| compound | case | theory | remark | ¹⁷O isotropic hyperfine coupling constant [MHz] | smallest-magnitude ¹⁷O A-tensor principal component [MHz] | ¹⁷O HFC tensor principal value of intermediate magnitude [MHz] | largest-magnitude principal component of the oxygen-17 hyperfine interaction [MHz] |
|---|---|---|---|---|---|---|---|
| a-InGaZnO4 cooled at a rate of 270 × 10¹² K/s | O atom (neighbours Ga at 1.82 Å (which has 4 O), In at 2.12 Å (4 O), In at 2.18 Å (6 O), In at 2.47 Å (5 O); 3.09 Å from the defect) at an O vacancy holding one H (charge 0; as H on metal; the missing O was bonded to 2 In, 1 Ga and 1 Zn; nearest metals In at 2.1 Å, Zn at 2.2 Å, In at 2.3 Å, Ga at 3.2 Å and Ga at 3.4 Å) | LAK on r2SCAN geometries | not checked against measurements; a learned potential made the glass; it may ionize in a larger cell; this form is never the stable one in HSE06 | -83.0 | -74.0 | -75.0 | -100 |
| amorphous In-Ga-Zn oxide (In:Ga:Zn = 1:3:6) | O atom (neighbours Ga at 1.85 Å (which has 3 O), Zn at 1.96 Å (4 O), In at 2.14 Å (5 O); 3.1 Å from the defect) at an O vacancy holding one H (charge 0; as H on metal; the missing O was bonded to 1 Ga and 3 Zn; nearest metals Zn at 1.6 Å, Ga at 1.8 Å, Zn at 2.2 Å, Zn at 2.7 Å and Zn at 3.5 Å) | HSE06 on r2SCAN geometries | not checked against measurements; a learned potential made the glass; this form is never the stable one in HSE06 | -73.0 | -58.0 | -59.0 | -101 |
| a-InGaZnO (In:Ga:Zn = 2:1:1) | O atom (neighbours Ga at 1.91 Å (which has 4 O), In at 2.21 Å (5 O), In at 2.22 Å (6 O), In at 2.29 Å (6 O); 3.23 Å from the defect) at an O vacancy holding one H (charge 0; as H on metal; the missing O was bonded to 2 In and 1 Ga; nearest metals In at 1.7 Å, Ga at 2.0 Å, In at 2.2 Å, Zn at 3.8 Å and In at 3.9 Å) | LAK on r2SCAN geometries | not checked against measurements; a learned potential made the glass; it may ionize in a larger cell; this form is never the stable one in HSE06 | -75.0 | -62.0 | -62.0 | -101 |
| amorphous oxide of Ga and Zn in the atomic ratio 5:1 | O atom (neighbours Ga at 1.84 Å (which has 5 O), Ga at 1.85 Å (3 O), Zn at 2.04 Å (5 O); 3.39 Å from the defect) at an O vacancy with two H 2.3 and 2.4 Å away (charge +1; as H2; the missing O was bonded to 3 Ga; the metals nearest to the vacant site are Ga at 1.7 Å, Ga at 2.6 Å, Ga at 2.8 Å, Ga at 2.9 Å and Ga at 3.4 Å) | r²SCAN | not checked against measurements; a learned potential made the glass; this form is never the stable one in HSE06 | -65.2 | -51.8 | -52.3 | -91.6 |
| amorphous Ga2O3 | O atom (neighbours Ga at 1.82 Å (which has 4 O), Ga at 1.85 Å (3 O), Ga at 2.18 Å (5 O); 2.17 Å from the defect) at an O vacancy with one H 3.4 Å away (charge 0; as H on metal; the missing O was bonded to 3 Ga; the metals nearest to the vacant site are Ga at 2.2 Å, Ga at 2.4 Å, Ga at 2.6 Å, Ga at 3.1 Å and Ga at 3.3 Å) | HSE06 on r2SCAN geometries | not checked against measurements; a learned potential made the glass; this form is never the stable one in HSE06 | -48.0 | -37.3 | -38.2 | -68.4 |
| amorphous Ga-Zn oxide (Ga:Zn = 2:1) | O atom (neighbours Ga at 1.83 Å (which has 3 O), Zn at 1.90 Å (3 O), Zn at 1.92 Å (4 O); 2.26 Å from the defect) at an O vacancy holding one H (charge 0; as H on metal; the missing O was bonded to 2 Ga and 1 Zn; nearest metals Ga at 1.7 Å, Ga at 1.9 Å, Zn at 2.0 Å, Zn at 3.1 Å and Ga at 3.3 Å) | r²SCAN | not checked against measurements; a learned potential made the glass; it may ionize in a larger cell; this form is never the stable one in HSE06 | -30.4 | -21.5 | -21.8 | -47.8 |
| a-InGaZnO (In:Ga:Zn = 1:1:4) | O atom (neighbours Ga at 1.82 Å (which has 3 O), Zn at 1.93 Å (5 O), Zn at 1.94 Å (4 O); 2.26 Å from the defect) at an O vacancy holding one H (charge 0; as H on metal; the missing O was bonded to 2 Ga and 2 Zn; nearest metals Ga at 1.8 Å, Zn at 1.8 Å, Zn at 2.5 Å, Ga at 2.6 Å and Zn at 3.3 Å) | LAK on r2SCAN geometries | not checked against measurements; a learned potential made the glass; it may ionize in a larger cell; this form is never the stable one in HSE06 | -37.2 | -21.8 | -22.0 | -67.9 |
| a-InGaZnO (In:Ga:Zn = 1:3:2) | O atom (neighbours Ga at 1.81 Å (which has 4 O), Ga at 1.82 Å (3 O); 3.04 Å from the defect) at an O vacancy with one H 3.6 Å away (charge 0; as H on metal; the missing O was bonded to 1 Ga and 3 Zn; the metals nearest to the vacant site are Zn at 1.4 Å, Ga at 1.8 Å, Ga at 3.2 Å, Zn at 3.4 Å and Ga at 3.6 Å) | LAK on r2SCAN geometries | not checked against measurements; a learned potential made the glass; this form is never the stable one in HSE06 | -15.0 | -5.0 | -5.1 | -34.9 |
| a-InGaZnO (In:Ga:Zn = 5:1:3) | O atom (neighbours Zn at 1.98 Å (which has 4 O), In at 2.18 Å (5 O), In at 2.23 Å (6 O), In at 2.29 Å (5 O); 2.73 Å from the defect) at an O vacancy with one H 2.4 Å away (charge 0; as H on metal; the missing O was bonded to 2 In, 1 Ga and 1 Zn; the metals nearest to the vacant site are In at 2.0 Å, In at 2.0 Å, In at 2.6 Å, In at 3.3 Å and Ga at 3.5 Å) | LAK on r2SCAN geometries | not checked against measurements; a learned potential made the glass; the structure isn't a minimum in HSE06; it may ionize in a larger cell; this form is never the stable one in HSE06 | -102 | -93.0 | -93.0 | -122 |
| amorphous oxide of In and Zn in the atomic ratio 1:2 | O atom (neighbours Zn at 1.96 Å (which has 4 O), Zn at 1.98 Å (4 O), Zn at 2.01 Å (5 O), In at 2.12 Å (4 O); 3.17 Å from the defect) at an O vacancy with one H 2.0 Å away (charge 0; as H on metal; the missing O was bonded to 2 In and 2 Zn; the metals nearest to the vacant site are Zn at 1.9 Å, In at 2.0 Å, In at 2.2 Å, Zn at 3.0 Å and Zn at 3.3 Å) | LAK on r2SCAN geometries | not checked against measurements; a learned potential made the glass; it may ionize in a larger cell; this form is never the stable one in HSE06 | -43.6 | -34.3 | -34.5 | -62.0 |
| a-InGaZnO (In:Ga:Zn = 1:1:2) | O atom (neighbours Ga at 1.82 Å (which has 3 O), Zn at 1.87 Å (4 O), Zn at 1.95 Å (4 O); 3.23 Å from the defect) at an O vacancy with one H 3.4 Å away (charge 0; as H on metal; the missing O was bonded to 1 Ga and 3 Zn; the metals nearest to the vacant site are Zn at 1.8 Å, Ga at 1.8 Å, Zn at 2.9 Å, Zn at 3.4 Å and Zn at 3.4 Å) | LAK on r2SCAN geometries | not checked against measurements; a learned potential made the glass; this form is never the stable one in HSE06 | -50.5 | -33.1 | -33.9 | -84.6 |
| amorphous oxide of In and Ga in the atomic ratio 1:5 | O atom (neighbours Ga at 1.86 Å (which has 5 O), Ga at 1.91 Å (4 O), Ga at 1.97 Å (6 O); 2.93 Å from the defect) at an O vacancy with one H 3.3 Å away (charge 0; as H on metal; the missing O was bonded to 3 Ga; the metals nearest to the vacant site are Ga at 1.4 Å, Ga at 1.8 Å, Ga at 2.2 Å, Ga at 3.2 Å and Ga at 3.6 Å) | r²SCAN | not checked against measurements; a learned potential made the glass; this form is never the stable one in HSE06 | -41.9 | -28.8 | -28.9 | -67.9 |